DFT results

PBE0-D3(BJ)//ωB97X-D3(BJ) run on gas-phase dissociative electron attachment e⁻ + Mn(MeCp)(CO)2 → Mn(MeCp)(CO)⁻ + CO (remark: not checked against measurements; a ground state's spin is unsure) finished: thermochemical onset at 0 K = 0.54 eV
PBE0-D3(BJ)//ωB97X-D3(BJ) run on gas-phase dissociative ionization e⁻ + Ge(OH)(dmap) → Ge(dmap)⁺ + OH + 2 e⁻, dmap: 1-dimethylamino-2-propoxo (remark: not checked against measurements) finished: thermochemical onset at 0 K = 9.49 eV
ωB97M-V//ωB97X-D3(BJ) run on the gas-phase ion-pair formation e⁻ + InMe(tBu) → In(tBu)⁺ + CH3⁻ + e⁻ (remark: not checked against measurements) finished: thermochemical onset at 0 K = 7.57 eV
CCSD(T)//ωB97X-D3(BJ) run on the gas-phase ion-pair formation e⁻ + AsF2Cl → AsF2⁺ + Cl⁻ + e⁻ (remark: not checked against measurements) finished: thermochemical onset at 0 K = 8.96 eV
PBE0-D3(BJ)//ωB97X-D3(BJ) run on the gas-phase dissociative electron attachment e⁻ + BCl3(thf) → BCl3⁻ + THF, thf: tetrahydrofuran (remark: not checked against measurements) finished: thermochemical onset at 0 K = 0.12 eV
r²SCAN-D4//ωB97X-D3(BJ) run on gas-phase dissociative ionization e⁻ + WOF4(NHMe2) → WF4(NHMe2) + O⁺ + 2 e⁻ (remark: not checked against measurements) finished: thermochemical onset at 0 K = 21.36 eV
CCSD(T)//ωB97X-D3(BJ) run on the gas-phase dissociative ionization e⁻ + PbI4 → PbI3 + I⁺ + 2 e⁻ (remark: not checked against measurements) finished: thermochemical onset at 0 K = 11.79 eV
r²SCAN-D4//ωB97X-D3(BJ) run on the gas-phase dissociative ionization e⁻ + SiF2(NEt2) → SiF(NEt2) + F⁺ + 2 e⁻ (remark: not checked against measurements) finished: thermochemical onset at 0 K = 22.26 eV
ωB97M-V//ωB97X-D3(BJ) run on the gas-phase dissociative electron attachment e⁻ + ReO3Br → ReO2Br + O⁻ (remark: not checked against measurements) finished: thermochemical onset at 0 K = 4.23 eV
r²SCAN-D4//ωB97X-D3(BJ) run on the gas-phase dissociative ionization e⁻ + GeMe3(OAc) → GeMe2(OAc)⁺ + CH3 + 2 e⁻ (remark: not checked against measurements) finished: thermochemical onset at 0 K = 8.92 eV
CCSD(T)//ωB97X-D3(BJ) run on the gas-phase ion-pair formation e⁻ + SnF3 → SnF2⁺ + F⁻ + e⁻ (remark: not checked against measurements) finished: thermochemical onset at 0 K = 10.38 eV
B2GP-PLYP-D3(BJ)//ωB97X-D3(BJ) run on gas-phase ion-pair formation e⁻ + VO(OiPr)3 → VO(OiPr)2⁻ + OiPr⁺ (rearranged) + e⁻ (remark: not checked against measurements) finished: thermochemical onset at 0 K = 8.95 eV
PBE0-D3(BJ)//ωB97X-D3(BJ) run on gas-phase ion-pair formation e⁻ + GaMe(SH) → GaMe⁺ + SH⁻ + e⁻ (remark: not checked against measurements) finished: thermochemical onset at 0 K = 7.67 eV
B2GP-PLYP-D3(BJ)//ωB97X-D3(BJ) run on gas-phase dissociative electron attachment e⁻ + Pt(cod) → Pt⁻ + cod, cod: 1,5-cyclooctadiene (remark: not checked against measurements) finished: thermochemical onset at 0 K = 0.77 eV
CCSD(T)//ωB97X-D3(BJ) run on gas-phase dissociative electron attachment e⁻ + HfCpBr → HfBr⁻ + Cp (remark: not checked against measurements; a ground state's spin is unsure) finished: thermochemical onset at 0 K = 4.05 eV
r²SCAN-D4//ωB97X-D3(BJ) run on GeH₃⁻ formation through loss of neutral OH in DEA to gaseous GeH₃(OH) (remark: not checked against measurements) finished: thermochemical onset at 0 K = 2.48 eV
B2GP-PLYP-D3(BJ)//ωB97X-D3(BJ) run on gas-phase dissociative ionization e⁻ + AlF3(NHMe2) → AlF2(NHMe2) + F⁺ + 2 e⁻ (remark: not checked against measurements) finished: thermochemical onset at 0 K = 24.53 eV
CCSD(T)//ωB97X-D3(BJ) run on gas-phase ion-pair formation e⁻ + ReO2(OMe) → ReO(OMe)⁺ + O⁻ + e⁻ (remark: not checked against measurements; some of this molecule's thresholds have a large triples correction) finished: thermochemical onset at 0 K = 13.62 eV
PBE0-D3(BJ)//ωB97X-D3(BJ) run on the gas-phase dissociative electron attachment e⁻ + CF3CH=CHCF3 → CF3CHCHCF2 + F⁻, parent molecule: (E)-1,1,1,4,4,4-hexafluoro-2-butene (remark: not checked against measurements) finished: thermochemical onset at 0 K = 1.33 eV
r²SCAN-D4//ωB97X-D3(BJ) run on gas-phase dissociative ionization e⁻ + Al(allyl)3 → Al(allyl)2⁺ + allyl + 2 e⁻ (remark: not checked against measurements) finished: thermochemical onset at 0 K = 8.26 eV
ωB97M-V//ωB97X-D3(BJ) run on appearance of Cl⁺ from gaseous TiClI under electron impact (co-products: TiI + 2 e⁻) (remark: not checked against measurements) finished: thermochemical onset at 0 K = 17.99 eV
CCSD(T)//ωB97X-D3(BJ) run on gas-phase dissociative ionization e⁻ + W(O)Me → WMe⁺ + O + 2 e⁻ (remark: not checked against measurements) finished: thermochemical onset at 0 K = 14.68 eV
B2GP-PLYP-D3(BJ)//ωB97X-D3(BJ) run on gas-phase DI channel e⁻ + TeCl₃ → 2e⁻ + TeCl₂⁺ + Cl (remark: not checked against measurements) finished: thermochemical onset at 0 K = 10.33 eV
B2GP-PLYP-D3(BJ)//ωB97X-D3(BJ) run on the gas-phase ion-pair formation e⁻ + GeCl3(NEt2) → GeCl2(NEt2)⁺ + Cl⁻ + e⁻ (remark: not checked against measurements) finished: thermochemical onset at 0 K = 7.37 eV
ωB97M-V//ωB97X-D3(BJ) run on gas-phase ion-pair formation e⁻ + Pt(MeCp)Me2 → Pt(MeCp)Me⁺ + CH3⁻ + e⁻ (remark: not checked against measurements) finished: thermochemical onset at 0 K = 9.36 eV
r²SCAN-D4//ωB97X-D3(BJ) run on gas-phase dissociative electron attachment e⁻ + CF3CF2CH3 → CF3CF2CH2⁻ (much stretched) + H, parent molecule: 1,1,1,2,2-pentafluoropropane (remark: not checked against measurements) finished: thermochemical onset at 0 K = 2.59 eV
ωB97M-V//ωB97X-D3(BJ) run on gas-phase dissociative ionization e⁻ + GeMe(OMe) → Ge(OMe) + CH3⁺ + 2 e⁻ (remark: not checked against measurements) finished: thermochemical onset at 0 K = 12.54 eV
PBE0-D3(BJ)//ωB97X-D3(BJ) run on polar dissociation of an isolated Pt(CO)₂(OH₂) molecule to Pt(CO)(OH₂)⁻ and CO⁺ by electron impact (remark: not checked against measurements) finished: thermochemical onset at 0 K = 14.48 eV
r²SCAN-D4//ωB97X-D3(BJ) run on gas-phase ion-pair formation e⁻ + InHMe → InMe⁺ + H⁻ + e⁻ (remark: not checked against measurements) finished: thermochemical onset at 0 K = 8.09 eV
PBE0-D3(BJ)//ωB97X-D3(BJ) run on gas-phase ion-pair formation e⁻ + Se(OH)(OiPr) → Se(OH)⁻ + OiPr⁺ (rearranged) + e⁻ (remark: not checked against measurements) finished: thermochemical onset at 0 K = 6.37 eV
ωB97M-V//ωB97X-D3(BJ) run on gas-phase DI channel e⁻ + POF₃ → 2e⁻ + POF₂⁺ + F (remark: not checked against measurements) finished: thermochemical onset at 0 K = 16.04 eV
ωB97M-V//ωB97X-D3(BJ) run on gas-phase dissociative ionization e⁻ + Hf(NMe2)2(NEtMe) → Hf(NMe2)(NEtMe) + NMe2⁺ + 2 e⁻ (remark: not checked against measurements; a ground state's spin is unsure; the ion is taken intact, though it has a lower isomer) finished: thermochemical onset at 0 K = 12.56 eV